Calculated properties

monoclinic copper germanium sulfide, (010) surface by the study of adsorption in HSE06+D4 (starting from r²SCAN's structures) (remark: at this coverage) => H adsorption energy (HSE06+D4) 0.27 eV
AlZr$_{4}$Ge$_{7}$ in I$\bar{4}$m2, (116) surface by the study of adsorption in HSE06+D4 (starting from r²SCAN's structures) => H adsorption energy (HSE06+D4) -0.52 eV, OH adsorption energy (HSE06+D4) -1.666 eV, ΔΔE_ads(H − OH) with the D4-corrected HSE06 hybrid functional 1.14 eV
NbCuO$_{3}$ in C2/m, (110) surface by the study of adsorption in HSE06+D4 (starting from r²SCAN's structures) => H adsorption energy (HSE06+D4) 0.31 eV
brownmillerite barium indate, (010) surface by the study of adsorption in HSE06+D4 (starting from r²SCAN's structures) => H adsorption energy (HSE06+D4) -1.146 eV
Ti$_{2}$HfC$_{3}$ in Immm, (010) surface by the study of adsorption in HSE06+D4 (starting from r²SCAN's structures) => H adsorption energy (HSE06+D4) -0.94 eV, N adsorption energy (HSE06+D4) -0.40 eV, ΔE_H* − ΔE_N* at the HSE06-D4 level -0.54 eV
Ir$_{3}$Ti$_{2}$Li in P4/mmm, (001) surface by the study of adsorption in HSE06+D4 (starting from r²SCAN's structures) (remark: on one of two sides that nearly tie) => H adsorption energy (HSE06+D4) -1.27 eV
Rh$_{3}$B in Cmcm, (010) surface by the study of adsorption in HSE06+D4 (starting from r²SCAN's structures) => H adsorption energy (HSE06+D4) -0.72 eV
BaS$_{2}$ (barium disulfide) in C2/c, (10$\bar{1}$) surface by the study of adsorption in HSE06+D4 (starting from r²SCAN+rVV10's structures) => H adsorption energy (HSE06+D4) 0.71 eV
Al$_{2}$SiTe in I$\bar{4}$2d, (110) surface by the study of adsorption in HSE06+D4 (starting from r²SCAN+rVV10's structures) => H adsorption energy (HSE06+D4) -0.17 eV
Ti16C5N3 in Cm, (201) surface by the study of adsorption in HSE06+D4 (starting from r²SCAN's structures) (remark: on one of two sides that nearly tie) => H adsorption energy (HSE06+D4) -1.60 eV
Zn$_{4}$Ag$_{3}$F$_{12}$ in Im$\bar{3}$, (110) surface by the study of adsorption in HSE06+D4 (starting from r²SCAN+rVV10's structures) => H adsorption energy (HSE06+D4) -1.85 eV
NiBiSe in P2$_{1}$3, (100) surface by the study of adsorption in HSE06+D4 (starting from r²SCAN's structures) => H adsorption energy (HSE06+D4) 0.06 eV, S adsorption energy (HSE06+D4) -0.12 eV, ΔE_H* − ΔE_S* at the HSE06-D4 level 0.18 eV
Sn$_{3}$Zr$_{5}$N in P6$_{3}$/mcm, (10$\bar{1}$0) surface by the study of adsorption in HSE06+D4 (starting from r²SCAN's structures) => H adsorption energy (HSE06+D4) -0.917 eV
ThMgAu2 in Fm-3m, (110) surface by the study of adsorption in HSE06+D4 (starting from r²SCAN's structures) => H adsorption energy (HSE06+D4) -0.43 eV, CO adsorption energy (HSE06+D4) -1.66 eV, ΔΔE_ads(H − CO) with the D4-corrected HSE06 hybrid functional 1.23 eV
Be$_{2}$Pt$_{3}$ in P$\bar{3}$m1, (0001) surface by the study of adsorption in HSE06+D4 (starting from r²SCAN's structures) => H adsorption energy (HSE06+D4) -0.56 eV, CO adsorption energy (HSE06+D4) -1.68 eV, ΔΔE_ads(H − CO) with the D4-corrected HSE06 hybrid functional 1.12 eV
Zr$_{3}$YN$_{4}$ in Pm$\bar{3}$m, (100) surface by the study of adsorption in HSE06+D4 (starting from r²SCAN's structures) => H adsorption energy (HSE06+D4) -0.60 eV